| crystal | space group | case | theory | remark | result |
|---|---|---|---|---|---|
| hydroxylated m-HfO2(-111) slab with 2.3 singly coordinated and 2.3 bridge-bonded OH groups per nm² of surface | - | Cl atom (bonded to Sn; one of 2 alike) of intact adsorbed SnCl4, adsorbate coverage of 0.76 per nm² | r2SCAN ΔSCF on r2SCAN+rVV10 geometries | not checked against measurements; a bond of the surface opens | core-level Cl 2p3/2 binding-energy shift (relative to Cl bonded to Sn in gaseous SnCl4) -2.36 eV; initial-state part of the Cl 2p3/2 shift (relative to Cl bonded to Sn in gaseous SnCl4) -1.09 eV; final-state (screening) part of the Cl 2p3/2 shift (relative to Cl bonded to Sn in gaseous SnCl4) -1.27 eV |
| wurtzite Zn0.67Mg0.33O with La on 4.17% of the cation sites and compensating vacancies on 2.08% of the cation sites | - | stress-free, one quasi-random Zn29Mg16La2O48 cell | r2SCAN+rVV10 | this method missed its lab check | optical permittivity perpendicular to c 3.67; optical permittivity along c 3.73 |
| MgF2 (110) | - | reaction Mg* + F* + CF3COOH(g) → Mg(CF3COO)* + HF(g) at a top Mg atom (originally bonded to 5 F), 1.58 nm² slab cell | HSE06-D3(BJ)//r2SCAN+rVV10 | not checked against measurements | reaction energy of the ligand's uptake -0.46 eV |
| cubic Sc2O3 | Ia-3 | interstitial La, in the lowest form on its migration path | DFT-r2SCAN | a rival form or path lies close; not checked against measurements | lowest principal value of the elastic dipole (positive if it expands the crystal) (charge +3, Fermi level at the valence band top) 21.6 eV; middle principal value of the elastic dipole (positive if it expands the crystal) (charge +3, Fermi level at the valence band top) 24.0 eV; highest principal value of the elastic dipole (positive if it expands the crystal) (charge +3, Fermi level at the valence band top) 24.0 eV |
| amorphous indium gallium oxide (In:Ga = 1:2 in atomic ratio) with interstitial chlorine | - | at a site where it rests at charge -1 as a chloride ion, with Cl bonded to Ga at 2.18 Å, Fermi level at the conduction band minimum, against ½Cl2 | DD-PBE0 | a learned potential made the glass; not checked against measurements; one site in one model; includes a lasting rearrangement of the glass | formation energy (charge -1) -1.14 eV |
| beta-SiC | - | sulfur replacing carbon (SC), 1 × 10²⁰ cm⁻³ defects in the +1 charge state, 1 unpaired electron each, excluding scattering by free carriers | PBEsol (partly with r2SCAN force constants) + T-matrix and Boltzmann transport | the same calculation in r2SCAN missed its lab check on dopants that give free carriers; the defect's scattering is probably a little low; leaves out scattering by the defect's spin or reorientation; may not be converged in the phonon mesh | lattice thermal conductivity at 300 K (free paths limited by boundaries to 20 nm) 29.9 W/(m K); lattice thermal conductivity at 300 K (free paths limited by boundaries to 100 nm) 68.8 W/(m K); lattice thermal conductivity at 300 K (free paths limited by boundaries to 1000 nm) 138 W/(m K) |
| α-cristobalite SiO2(101) at a single-silanol coverage of 4.9 groups/nm² | - | etch step (*O)3Si(CH3) + Cl(g) → (*O)3Si(CH2•) + HCl(g) (Cl• taking H), A_cell = 1.63 nm² | r2SCAN+rVV10 | not checked against measurements; the product is barely a minimum | desorption energy of the gaseous product 0.34 eV |
| P diffusion along the Σ11 (113)[1-10] symmetric tilt grain boundary in fcc Rh | - | - | DFT-PBEsol | the same calculation in r2SCAN missed its lab check | energy of the substitutional P above the most stable state of P there 0.00 eV; energy of the pair of substitutional P and a vacancy on Rh sites above the most stable state of P there 1.29 eV; energy of the P interstitial or interstitialcy above the most stable state of P there 0.05 eV |
| amorphous In-Zn oxide (In:Zn = 2:1) | - | Zn atom (bonded to 5 O; 2.90 Å from the defect) at interstitial H (charge -1; as H on metal; nearest metals Zn at 1.8 Å, In at 1.9 Å, Zn at 2.3 Å, Zn at 2.9 Å and In at 3.5 Å) | DFT-r2SCAN | not checked against measurements; a learned potential made the glass; usually not the lowest form at this charge; without the cell's charged background, about 0.2 eV higher per unit of positive charge; with the core hole its sign may differ | initial-state Zn 1s binding-energy shift (relative to its element's mean in the defect-free film) -0.60 eV; initial-state Zn 1s binding-energy shift (relative to the same atom without the defect) -0.31 eV |
| gaseous BMe2(hfac) | - | name: (hexafluoroacetylacetonato)dimethylborane | ωB97X-D3(BJ) | - | zero-point energy 4.025 eV |
| Ru(CH3NC(CH3)NCH2)(Me-amd) adsorbed on Ru(10-15) | - | Me-amd: N,N'-dimethylacetamidinate | optB88-vdW//rev-vdW-DF2 | the same calculation in rev-vdW-DF2 missed its lab check | formation energy (against Ru(s), CH4(g), NH3(g) and H2(g)) 5.08 eV |
| Si(100)-(2×1), with one H on each dimer atom | - | etch step (*Si)2(*SiH)SiI + I2(g) → (*Si)(*SiH)SiI2 + *SiI (I2 breaking the Si-Si back bond), 1.18 nm² cell | HSE06-D3(BJ)//r2SCAN+rVV10 | r2SCAN+rVV10 missed its lab check on barriers; a lower path may exist | activation barrier (from the adsorbed state) 1.60 eV; transition-state energy (relative to the separated reactants) 1.01 eV; reverse barrier 0.76 eV; overall barrier (largest rise from any state to a later one) 1.60 eV |
| amorphous In-Zn oxide (In:Zn = 5:1) | - | Zn atom (neighbours O at 1.95, 2.00 and 2.07 Å; H at 1.65 Å; nearest metal In at 3.10 Å; 1.65 Å from the defect) at an O vacancy holding two H (charge 0; as two H on metals; the missing O was bonded to 2 In and 1 Zn; nearest metals Zn at 2.0 Å, In at 2.2 Å, In at 2.5 Å, Zn at 2.7 Å and In at 3.5 Å) | DFT-r2SCAN | such values missed their lab check; a learned potential made the glass; includes a lasting rearrangement of the glass | quadrupole coupling C_Q of ⁶⁷Zn 12.8 MHz; field-gradient asymmetry η 0.39 |
| atomic S on the Al/Rh-terminated RhAl(110) surface | - | 1.3 S atoms/nm², most stable site | rev-vdW-DF2 | - | vibrational frequency of S in the fixed host (lowest of three modes) 179 cm⁻¹; vibrational frequency of S in the fixed host (middle of three modes) 215 cm⁻¹; vibrational frequency of S in the fixed host (highest of three modes) 320 cm⁻¹ |
| a-InGaZnO4 model prepared by cooling at 270 K/ps | - | O atom (neighbours In at 2.05 Å (which has 5 O), Zn at 2.09 Å (5 O), In at 2.11 Å (5 O), In at 2.45 Å (6 O)), no defects, quench #6, broadening = 1 eV, energy calibrated to expt. ZnO peak | LAK with a full core hole on r2SCAN geometries | such values missed their lab check; a learned potential made the glass | onset of the O K-edge absorption (where the cross-section reaches 0.25 Mb) 531.49 eV; centroid of the O K-edge absorption (over 528 to 548 eV) 538.29 eV; peak energy of the O K-edge absorption (1st of 3 peaks) 532.8 eV; peak energy of the O K-edge absorption (2nd of 3 peaks) 534.8 eV; peak energy of the O K-edge absorption (3rd of 3 peaks) 539.7 eV |
| excess Na atom in non-crystalline Ni55W45 | - | largest interstitial voids as initial sites, relaxed, arithmetic mean over sites | PBEsol on r2SCAN geometries | not checked against measurements; a learned potential made the glass | solution energy (against bulk Na) 2.85 eV; solution energy at the easiest hop's saddle (against bulk Na) 4.75 eV |
| (001)-oriented ferroelectric KNbO3 film (P4mm) sandwiched between short-circuited iridium-terminated IrAl(001) electrodes | - | 16 cation planes thick, ending in NbO2 below and KO above, CsCl-type IrAl strained to fit the film, abrupt single-domain model, polarized toward the top interface, reached by spontaneous reversal from the opposite polarity | LDA on r2SCAN+rVV10 geometries | not checked against measurements; the electrode is strained by up to 6.1%; sensitive to the k-mesh; carriers spilled into the film in r2SCAN+rVV10, so barriers and fields reflect a pinned band edge, not the interface | out-of-plane electric field in the film (negative if it opposes the polarization) -1.1 MV/cm |
| aqueous WO2(OH)-OWO2OH + H2SO4 reaction (W–O cleavage, WO3 cluster model) | - | 1 M pre-complexed etchant, +3 explicit H2O, new metal-ligand bond forms first | ωB97M-V/SMD//B3LYP-D4 | this method missed its lab check; the metal has fewer neighbors than in many solids, so may react far more easily than its film; the metal may hold too few waters; ωB97M-V's barriers on metals are below measured ones; forms with a further bridge, which can be much lower, were left out | Gibbs energy barrier at 25 °C (largest rise from the reactants or any minimum reached first) 36.4 kJ/mol; log10 of the Eyring rate per bond in s⁻¹ (25 °C, 1 mol/L of preassociated etchant) 6.4 |
| ZrN | #225 | bismuth diffusing by the vacancy mechanism, on the N sublattice, in a pair with one N vacancy | PBEsol on r2SCAN geometries | not checked against measurements | solute-vacancy binding energy (positive if they attract) 0.18 eV |
| α-As2Te3 | C2/m | Ni on As's site, on the 4i site with 6 Te neighbours at a mean 2.88 Å | G0W0@r2SCAN + r2SCAN+rVV10 relaxation energies | spin-orbit coupling matters here, and is left out; less sure for a partly filled d or f shell; a charge may not be stable; not converged with the cell's size; not checked against measurements | transition level above valence band (+1/0) 0.37 eV |
| SiMe3Cl adsorbed on bare diamond(100), with symmetric dimers (2×1) | - | 0.99 intact molecules per nm² | HSE06-D3//r2SCAN+rVV10 | the same calculation in r2SCAN+rVV10 missed its lab check; at best metastable, as a reacted form is lower in r2SCAN+rVV10 | adsorption energy (negative if bound) -0.46 eV |
| Mn substituting for Ni at the coincidence interface of NiAl(110) with Si-terminated 3C-SiC(111) | - | substituting for Ni 1.1 Å from the interface plane, one solute atom per 1.16 nm², matched at 10:14 surface cells, rotated by 10.9°, SiC strained by 1.4% and -0.6% | DFT-r2SCAN | not checked against measurements; an idealized interface, with no sites tried inside the SiC | segregation energy from a substitutional site in bulk NiAl (negative if bound) -0.46 eV |
| zinc-blende GaAs | F-43m | interstitial Ta, net spin 2 μB at charge +1 and 1 μB at charge 0 | DD-r2SCAN | - | transition level above valence band (+1/0) 1.27 eV; transition level below conduction band (+1/0) 0.08 eV |
| ZrSi2 | Cmcm | S trapped at a vacancy of Zr, S next to 2 Si and 5 Zr, host Si displaced off the lattice sites | RPBE on rescaled r2SCAN geometries | not checked against measurements | binding energy of interstitial S to the vacancy (positive if they attract, without zero-point energy) 2.24 eV; binding energy of interstitial S to the vacancy (positive if they attract, with zero-point energy from r2SCAN) 2.24 eV |
| elementary step HCOOH* → CHOH* + O* on Ir(211) precovered with 1.6 cyclopentadienyl groups per nm² | - | slab cell with a surface area of 1.82 nm² | harmonic transition-state theory on optB88-vdW//rev-vdW-DF2 | the same calculation in rev-vdW-DF2 missed its lab check on clean surfaces' barriers; any barrier to entering the layer is left out | log10 of the reaction probability per collision from the gas (300 °C, if the layer doesn't block it) -0.3 |
| amorphous Ga-Zn-O with Ga:Zn = 2:1 | - | O atom (bonded to 3 Ga; 3.00 Å from the defect) at an O vacancy (charge 0; the missing O was bonded to 2 Ga and 1 Zn; nearest metals Ga at 1.4 Å, Ga at 1.7 Å, Zn at 2.3 Å, Ga at 3.1 Å and Ga at 3.1 Å) | HSE06 on r2SCAN geometries | such values missed their lab check; a learned potential made the glass | quadrupole coupling C_Q of ¹⁷O 5.88 MHz |
| fluorinated wurtzite ZnO(10-10), with 11.9 F per nm² | - | surface Zn atom (bonded to 2 F and O, and to Cl of the adsorbate; 0.1 Å below the adsorbate-free surface's top heavy atom; one of 2 alike) beside reacted SiHCl3 (split into Cl2HSi (on O) and Cl (on Zn)), coverage 0.75 per nm² | PBEsol ΔSCF on r2SCAN+rVV10 geometries | its lab check passed, but had no case like this; the surface is metastable, as it has a lower form; its calibration, in a metal, may not carry over; other products may be lower | core-level Zn 2p3/2 binding energy (from the vacuum level of the adsorbate-free surface, calibrated to one measured line) 1028.51 eV |
| BeTe | #216 | intrinsic-type stacking fault on the (111) plane | HSE06 on r2SCAN geometries | - | step in an electron's potential energy across the fault (going towards the cation face) -0.042 eV |
| ZrSiO4 | I41/amd | La on Zr's site next to N on O's site, charge 0, spin 1, about Cs symmetry, nucleus: Zr with 7 O at 2.05 to 2.30 Å and 1 N at 2.29 Å, 2.29 Å from the atom with the most spin | DFT-HSE06 | the ground state is unsure | quadrupole coupling eQVzz/h of ⁹¹Zr -21.0 MHz; field-gradient asymmetry η 0.87; net spin on the atom (in its Voronoi cell) -0.019 electrons; net s spin on the atom (in its PAW sphere) -0.004 electrons; net p spin on the atom (in its PAW sphere) -0.001 electrons; net d spin on the atom (in its PAW sphere) -0.014 electrons |
| step HF* → F* + H* on the Si-terminated TaSi2(10-12) surface with a F precoverage of 19.6 nm⁻² | - | slab cell with a surface area of 1.53 nm² | rev-vdW-DF2 | the layer has a lower arrangement that the search missed; the surface itself rearranges; counts from the reactant's rearranged layer; the top may be too high, as its layer is in a higher form than the reactant's; may include a further rebuilding of the surface; a lower path, on which other bonds change too, may exist | F-H distance in the transition state (breaking bond) 1.13 Å; magnitude of the transition state's imaginary frequency (rigid slab) 483 cm-1; net Bader charge on the adsorbate in the transition state -0.37 e; zero-point correction to the forward barrier -0.14 eV |
| PFO(ads) → PO(ads) + F(ads) on the Pt(111) surface | - | - | harmonic transition-state theory on RPBE//rev-vdW-DF2 | - | log10 of the forward rate constant in s⁻¹ (200 °C) 2.6; log10 of the forward rate constant in s⁻¹ (300 °C) 4.5; log10 of the forward rate constant in s⁻¹ (400 °C) 5.8; log10 of the backward rate constant in s⁻¹ (300 °C, per site at unit coverages) 9.5 |
| Ni | #225 | interstitial bromine atom (Br_i), ferromagnetic, most stable site, Br next to 6 Ni, host Ni displaced off the lattice sites, Br taken from Br2 gas | RPBE | not checked against measurements; the small cell strains the interstitial, raising its energy | solution energy (without zero-point energy) 6.23 eV; solution energy (with zero-point energy) 6.27 eV |